Calculated properties

1. HfMgB4 (space group P6/mmm), 2 + 2 superlattice: DFT (r2SCAN) volume 9.8 Å³/atom
2. K2TaBiO6 (space group Fm-3m): MACE-MPA-0 (machine-learned potential) energy of formation -2.03 eV/atom
3. Nb5Cu (space group P4/mmm): DFT (PBEsol) bulk modulus 184 GPa
4. Li2PbGeS3Se (space group Cm): hybrid DFT (HSE06) mean distance from S to its 3 nearest neighbours 2.378 Å
5. Ga2AlN2P (space group Imm2): MACE-MPA-0 (machine-learned potential) (remark: without LO-TO splitting) top optical phonon 536 cm-1
6. Sr3CaAu4As4 (space group C2/m): DFT (r2SCAN) density 7.955 g/cm³, mean distance to the nearest neighbour 2.811 Å, lattice constant a 18.47 Å, lattice constant b 4.472 Å, lattice constant c 7.736 Å, β of the conventional cell 114.7 °
7. ZrRuTe (space group F-43m): hybrid DFT (HSE06) theoretical smallest direct gap 1.905 eV
8. Ti4Cr (space group I4/m): BLYP volume 16.5 Å³/atom